DFT results

InF (P4/nmm); r2SCAN; E_form -1.9 eV/atom